Simulation summary

Within PBEsol on HSE06 geometries, Ga on Mg's site next to N on O's site in MgO (Fm-3m) (charge +1, spin 1/2, about C2v symmetry, nucleus: Mg with 5 O at 2.04 to 2.13 Å and 1 N at 2.17 Å, 2.17 Å from the atom with the most spin, mean of 4 alike) (remark: the sign means little, as η is near 1) is found to have a quadrupole coupling eQVzz/h of ²⁵Mg of -1.53 MHz.